First-principles data

At the PET-MAD-S 1.6 (machine-learned potential) level, Hf$_2$GeSiO$_8$ (space group C2/m, monoclinic) shows a G$_H$ of 136.2 GPa, an E$_{VRH}$ of 345.2 GPa, a ν$_{VRH}$ of 0.268, a polycrystalline P-wave velocity of 7.457 km s⁻¹, a transverse sound velocity v$_t$ of the polycrystalline aggregate of 4.200 km s⁻¹ and a Debye temperature derived from elastic moduli of 635.3 K. At the DFT-LDA level, cubic perovskite BaSnO$_3$ (using the PbSnO$_3$ cell parameters) shows a G$_H$ of 118.2 GPa, an E$_{VRH}$ of 298.3 GPa, an elastic constant C$_{11}$ of 385.0 GPa, an elastic constant C$_{12}$ of 121.0 GPa and an elastic constant C$_{44}$ of 109.8 GPa. In the lab, unstrained BaSnO3 (Pm-3m) shows a Young's modulus of 244 GPa (ceramic, 298 K, 95% dense). In the lab, unstrained BaSnO3 (cubic, Pm-3m) shows a shear modulus of 99.9 GPa (ceramic). At the SevenNet-0 (machine-learned potential) level, MoCuCo$_2$ (space group P4/mmm, tetragonal) (remark: doubtful: it relaxed to a cell whose proportions differ from the given one's by over 8%) shows a G$_H$ of 46.09 GPa, an E$_{VRH}$ of 129.4 GPa, an elastic constant C$_{11}$ of 259.2 GPa, an elastic constant C$_{12}$ of 241.4 GPa, an elastic constant C$_{13}$ of 178.5 GPa and an elastic constant C$_{33}$ of 299.9 GPa. According to CHGNet 0.3.0 (machine-learned potential), rock-salt SnSe (space group Fm-3m) has a G$_H$ of 2.74 GPa, an E$_{VRH}$ of 8.06 GPa, an elastic constant C$_{11}$ of 53.15 GPa, an elastic constant C$_{12}$ of 42.86 GPa, an elastic constant C$_{44}$ of 1.75 GPa and a ν$_{VRH}$ of 0.471. When SnSe (Pnma) is measured, the Young's modulus is 26.4 GPa (ultrasonic pulse echo). When SnSe (α, Pnma) is measured, the shear modulus is 16 GPa and the Poisson's ratio is 0.22. At the MACE-MPA-0 (machine-learned potential) level, Fe$_2$CoPt (space group Pmmm, orthorhombic) shows a G$_H$ of 69.37 GPa, an E$_{VRH}$ of 185.6 GPa, a ν$_{VRH}$ of 0.338, a polycrystalline P-wave velocity of 4.915 km s⁻¹, a transverse sound velocity v$_t$ of the polycrystalline aggregate of 2.431 km s⁻¹ and a Debye temperature derived from elastic moduli of 346.1 K. At the PET-OMat-S+D3(BJ) (machine-learned potential) level, In$_2$GaSb$_3$ (space group P3m1, trigonal) shows a G$_H$ of 19.46 GPa, an E$_{VRH}$ of 50.89 GPa, an elastic constant C$_{11}$ of 74.05 GPa, an elastic constant C$_{12}$ of 32.46 GPa, an elastic constant C$_{13}$ of 25.73 GPa and an elastic constant C$_{33}$ of 81.52 GPa. According to PET-OMat-S (machine-learned potential), Mg2GeSiN4 (space group Pc) has a G$_H$ of 93.45 GPa, an E$_{VRH}$ of 233.9 GPa, a ν$_{VRH}$ of 0.251, a polycrystalline P-wave velocity of 8.694 km s⁻¹, a transverse sound velocity v$_t$ of the polycrystalline aggregate of 5.011 km s⁻¹ and a Debye temperature derived from elastic moduli of 734.9 K. According to SevenNet-l3i5+D3(BJ) (machine-learned potential), In$_4$Te$_2$SeS (space group P3m1, trigonal) has a G$_H$ of 9.61 GPa, an E$_{VRH}$ of 25.57 GPa, an elastic constant C$_{11}$ of 48.04 GPa, an elastic constant C$_{12}$ of 23.42 GPa, an elastic constant C$_{13}$ of 14.76 GPa and an elastic constant C$_{33}$ of 31.98 GPa. At the r²SCAN+rVV10+SOC level, LaIn2N3 (space group P-3m1) shows a G$_H$ of 68.30 GPa, an E$_{VRH}$ of 179.2 GPa, an elastic constant C$_{11}$ of 258.1 GPa, an elastic constant C$_{12}$ of 115.3 GPa and an elastic constant C$_{13}$ of 99.37 GPa. According to SevenNet-l3i5 (machine-learned potential), GeZrO$_4$ (space group Pmn2$_1$, orthorhombic) has a G$_H$ of 93.24 GPa, an E$_{VRH}$ of 241.9 GPa, a ν$_{VRH}$ of 0.297, a polycrystalline P-wave velocity of 7.687 km s⁻¹, a transverse sound velocity v$_t$ of the polycrystalline aggregate of 4.128 km s⁻¹ and a Debye temperature derived from elastic moduli of 607.5 K. According to PET-OMat-S (machine-learned potential), Cd$_3$PSb (space group Cmme, orthorhombic) has a G$_H$ of 10.94 GPa and an E$_{VRH}$ of 30.15 GPa. At the PET-OMAD-S (machine-learned potential) level, InGaAlP$_3$ (space group Imm2, orthorhombic) shows a G$_H$ of 36.34 GPa, an E$_{VRH}$ of 93.79 GPa, a ν$_{VRH}$ of 0.290, a Vickers hardness (empirical model) of 5.488 GPa, a polycrystalline P-wave velocity of 5.653 km s⁻¹ and a transverse sound velocity v$_t$ of the polycrystalline aggregate of 3.073 km s⁻¹. At the MACE-MPA-0 (machine-learned potential) level, CsCrS$_2$ (space group R$\bar{3}$m, rhombohedral) shows a G$_H$ of 30.29 GPa, an E$_{VRH}$ of 75.67 GPa, an elastic constant C$_{11}$ of 98.49 GPa, an elastic constant C$_{12}$ of 30.76 GPa, an elastic constant C$_{13}$ of 25.37 GPa and an elastic constant C$_{33}$ of 93.32 GPa. According to PET-OMat-S (machine-learned potential), Ti3Pd3GeSi2 (space group P-62m) has a G$_H$ of 60.57 GPa, an E$_{VRH}$ of 160.8 GPa, an elastic constant C$_{11}$ of 225.9 GPa, an elastic constant C$_{12}$ of 111.8 GPa, an elastic constant C$_{13}$ of 130.7 GPa and an elastic constant C$_{33}$ of 196.1 GPa. According to PET-MAD-S 1.6 (machine-learned potential), YSc$_2$InN$_4$ (space group I4/mmm, tetragonal) has a G$_H$ of 122.4 GPa, an E$_{VRH}$ of 300.0 GPa, an elastic constant C$_{11}$ of 330.8 GPa, an elastic constant C$_{12}$ of 92.75 GPa, an elastic constant C$_{13}$ of 113.3 GPa and an elastic constant C$_{33}$ of 337.3 GPa. According to Stillinger-Weber (force field), Zn$_2$Hg$_2$S$_2$TeSe (space group Pm, monoclinic) has a G$_H$ of 27.03 GPa and an E$_{VRH}$ of 71.75 GPa. According to PET-MAD-S 1.6+D3(BJ) (machine-learned potential), Y$_3$In$_5$N$_8$ (space group Cmm2, orthorhombic) has a G$_H$ of 96.55 GPa, an E$_{VRH}$ of 243.3 GPa, a ν$_{VRH}$ of 0.260, a polycrystalline P-wave velocity of 6.294 km s⁻¹, a transverse sound velocity v$_t$ of the polycrystalline aggregate of 3.584 km s⁻¹ and a Debye temperature derived from elastic moduli of 502.4 K. According to MACE-MPA-0 (machine-learned potential), BaSrRu2O6 (space group Amm2) has a G$_H$ of 63.92 GPa, an E$_{VRH}$ of 167.1 GPa, a ν$_{VRH}$ of 0.307, a polycrystalline P-wave velocity of 5.903 km s⁻¹, a transverse sound velocity v$_t$ of the polycrystalline aggregate of 3.116 km s⁻¹ and a Debye temperature derived from elastic moduli of 438.9 K. At the PET-OMat-S (machine-learned potential) level, TiNb$_2$N$_3$ (space group P$\bar{3}$m1, trigonal) shows a G$_H$ of 102.5 GPa, an E$_{VRH}$ of 272.9 GPa, an elastic constant C$_{11}$ of 402.6 GPa, an elastic constant C$_{12}$ of 164.8 GPa, an elastic constant C$_{13}$ of 235.1 GPa and an elastic constant C$_{33}$ of 352.7 GPa. At the DFT-LDA level, wurtzite ZnTe shows a G$_H$ of 25.78 GPa, an E$_{VRH}$ of 66.89 GPa, an elastic constant C$_{11}$ of 91.89 GPa, an elastic constant C$_{12}$ of 40.60 GPa and an elastic constant C$_{13}$ of 30.23 GPa. As measured, ZnTe (F-43m) has a shear modulus of 23.5 GPa and a Young's modulus of 61 GPa (literature aggregate value). At the DFT (PBEsol) level, Sc$_5$InN$_6$ (space group P$\bar{3}$m1, trigonal) shows a G$_H$ of 143.5 GPa, an E$_{VRH}$ of 350.0 GPa, an elastic constant C$_{11}$ of 420.2 GPa, an elastic constant C$_{12}$ of 108.2 GPa and an elastic constant C$_{13}$ of 100.4 GPa. According to DFT (PBE), LiCdF$_3$ (space group Pm$\bar{3}$m, cubic) has a G$_H$ of 15.59 GPa, an E$_{VRH}$ of 42.89 GPa, an elastic constant C$_{11}$ of 113.8 GPa, an elastic constant C$_{12}$ of 29.11 GPa and an elastic constant C$_{44}$ of 6.77 GPa. At the PW91 level, Li3As (space group Fm-3m) shows a G$_H$ of 30.84 GPa, an E$_{VRH}$ of 72.34 GPa, an elastic constant C$_{11}$ of 56.30 GPa, an elastic constant C$_{12}$ of 27.15 GPa and an elastic constant C$_{44}$ of 50.66 GPa. At the MACE-MPA-0 (machine-learned potential) level, BaSrCu$_2$O$_4$ (space group Amm2, orthorhombic) shows a G$_H$ of 35.05 GPa and an E$_{VRH}$ of 92.49 GPa.